| Formula | Case | Method | Remark | Result |
|---|---|---|---|---|
| a-InGaZnO₄ (low density, 5.24 g/cc) | O atom (bonded to 1 In, 1 Ga and 1 Zn; 3.90 Å from the defect) at interstitial H (charge +1; as a hydroxyl; nearest metals Ga at 2.4 Å, Zn at 2.5 Å, In at 2.9 Å, Zn at 2.9 Å and Zn at 3.0 Å) | r2SCAN meta-GGA | such values missed their lab check; a learned potential made the glass; includes a lasting rearrangement of the glass | ¹⁷O QCC (C_Q) 3.08 MHz; asymmetry η_Q of the quadrupole coupling tensor 0.74 |
| amorphous SiO₂ surface bearing 4.1 OH groups per nm² | reaction O-H* + HfCl4 → O-HfCl3* + HCl at a full inhibitor layer of butyl(dimethylamino)dimethylsilane (bound by SiMe2(nBu)(NMe2) + H* → SiC6H15* + C2H7N; 2.1 per nm²), slab cell with a surface area of 1.45 nm² | rev-vdW-DF2//r2SCAN+rVV10 | not checked against measurements; an unconfirmed saddle; one patch of a glass that a learned potential made; the slab has a lower form | ΔE‡ relative to the separated reactants 0.20 eV; activation energy E_a referenced to the adsorbed state 0.83 eV; shift of the transition-state energy by the inhibitor, inhibited less uninhibited surface, each at its best site 0.67 eV |
| the Mo vacancy on bcc Mo(321) | ideal cut | RPBE + transition-state theory with r2SCAN vibrations | the same calculation in r2SCAN missed its lab check on pure metals' adatoms | log10 of the single-defect diffusivity in the [1̄11] direction in cm² s⁻¹ at 300 °C -10.5; log10 of the mass-transfer surface diffusivity δ_s·D_s in cm^3/s along [1̄11] at 100 °C -29.7; log10 of the mass-transfer surface diffusivity δ_s·D_s in cm^3/s along [1̄11] at 300 °C -22.6; log10 of the mass-transfer surface diffusivity δ_s·D_s in cm^3/s along [1̄11] at 400 °C -20.7 |
| Σ31 (651)[-111] symmetric tilt grain boundary in diamond-cubic Si | - | DFT (PBEsol) | from thin grains and few k-points, so it can be tenths of an eV off; may depend on the cell's size | theoretical bandgap 0.74 eV |